ωB97M-V//ωB97X-D3(BJ) run on fragmentation pathway [SiH₂F]⁺ → SiH₂ + [F]⁺ (gas phase) (remark: not checked against measurements) finished: energy of dissociation at 0 K = 14.73 eV
ωB97M-V//ωB97X-D3(BJ) run on fragmentation pathway [SiHClBr₂]⁺ → SiHBr₂ + [Cl]⁺ (gas phase) (remark: not checked against measurements) finished: energy of dissociation at 0 K = 7.29 eV
ωB97M-V//ωB97X-D3(BJ) run on gas-phase dissociation AcOMe⁻ (in loosely held pieces) → CH3OC(O)CH2 + H⁻, parent molecule: methyl acetate (remark: not checked against measurements; the ion is at best metastable) finished: energy of dissociation at 0 K = 3.05 eV
ωB97M-V//ωB97X-D3(BJ) run on the gas-phase dissociation WBr5⁻ → WBr4⁻ + Br (remark: not checked against measurements) finished: energy of dissociation at 0 K = 3.06 eV